Task: estimate the transition-state theory on rev-vdW-DF2//r2SCAN+rVV10 result for the reaction O-H* + Ru(tmm)(CO)3 → O-Ru(CO)3(tmm·H)* (Ru(tmm)(CO)3 = tricarbonyl(trimethylenemethane)ruthenium) at a full inhibitor layer of CF3COOH (bound by CF3COOH + OH* → C2O2F3* + H2O; 3.4 per nm²), less one molecule per cell, on amorphous SiO2 with 4.1 OH per nm² (1.45 nm² cell, gas at 10 Pa) (remark: not checked against measurements; from a constrained structure, not a true saddle; one patch of a glass that a learned potential made; the product can fall back, so it assumes a further step that takes 1 s; the slab has a lower form; with estimated vibrations).
Answer: log10(net TOF / s⁻¹) at 150 °C, without competing reactions -14.5, log10(net TOF / s⁻¹) at 250 °C, without competing reactions -14.4 and log10(net TOF / s⁻¹) at 350 °C, without competing reactions -14.4